First-principles data

With DFT (PBEsol), we obtain for the (110) surface of α-CuInSe2 (8.3 Å film) (remark: doubtful: it includes the strain energy of another functional's geometry) a surface energy of 0.40 J m⁻². Calculations on the (110) surface of Ni2CuAl (Pmm2) (8.3 Å film) with PET-OMat-S (machine-learned potential) yield a surface energy of 1.51 J m⁻². With DFT-LDA, we obtain for the (100) surface of BaFe2PAs (I4mm) (3.8 Å film) (remark: doubtful: it includes the strain energy of another functional's geometry) a surface energy of 1.55 J m⁻². With DFT (PBEsol), we obtain for the (11-20) surface of CdZnSeTe (P3m1) (8.5 Å film) a surface energy of 0.15 J m⁻².